Computed values

At the r²SCAN level, Ca2SbBr (I41/amd) shows a net magnetic moment of 0.00 μB per atom.

At the r2SCAN+rVV10 level, orthorhombic perovskite SrPbO3 shows a net magnetic moment of 0.00 μB per atom.

At the r²SCAN level, Al5 Cu1 Nd3 (P2/m) (remark: 4f moments left out) shows a net magnetic moment of 0.00 μB per atom.

At the r2SCAN+D4 level, Ir1 Sb1 Te1 (P213) shows a net magnetic moment of 0.00 μB per atom.

According to r²SCAN, Er1 Pt2 Si2 (I4/mmm) (remark: 4f moments left out) has a net magnetic moment of 0.00 μB per atom.

According to r²SCAN, PtP2 (Pnnm) has a net magnetic moment of 0.00 μB per atom.

At the r2SCAN+rVV10 level, Li4 S4 Si1 (Pnma) shows a net magnetic moment of 0.00 μB per atom.

At the GGA-PBE level, Ga3 Ni1 Rh1 (P3m1) shows a net magnetic moment of 0.00 μB per atom.

At the r²SCAN level, F3 Y1 (P-3c1) shows a net magnetic moment of 0.00 μB per atom.

At the r²SCAN level, Ba3Si6O12N2 (P-3) shows a net magnetic moment of 0.00 μB per atom.

At the r²SCAN level, Ba1 Ge4 Rh4 (I4/m) shows a net magnetic moment of 0.00 μB per atom.

According to r²SCAN, O6 Sb1 Sc1 Sn1 (P312) has a net magnetic moment of 0.00 μB per atom.

According to r²SCAN, CuHgSBr (Pbam) has a net magnetic moment of 0.00 μB per atom.

According to r²SCAN, Cs3Li2F5 (I4/mmm) has a net magnetic moment of 0.00 μB per atom.

At the r²SCAN level, Ge1 Ir1 La1 Sb1 Zn1 (P4/nmm) shows a net magnetic moment of 0.00 μB per atom.

At the r²SCAN level, Ga8 Rh1 Ti2 (P4/mmm) shows a net magnetic moment of 0.00 μB per atom.

At the r²SCAN level, O2 Pt1 Y2 (P-3m1) shows a net magnetic moment of 0.00 μB per atom.

At the r2SCAN+D4 level, RhSiTe (P-3m1) shows a net magnetic moment of 0.00 μB per atom.

According to r²SCAN, As1 La2 Os1 Si1 (C2/m) (remark: the magnetic order is undecided) has a net magnetic moment of 0.04 μB per atom.

At the PBE0 level, ZnAl2O4 spinel (Fd-3m) shows a net magnetic moment of 0.00 μB per atom.

At the r²SCAN level, BaHgO2 (R-3m) shows a net magnetic moment of 0.00 μB per atom.

According to r2SCAN+rVV10, Rh2 Te4 Zr1 (C2/m) has a net magnetic moment of 0.00 μB per atom.

At the r²SCAN level, Ni12 Sb2 Sn3 (I4mm) (remark: the magnetic order is undecided) shows a net magnetic moment of 0.00 μB per atom.

According to r2SCAN+rVV10, KCuTe (P-6m2) has a net magnetic moment of 0.00 μB per atom.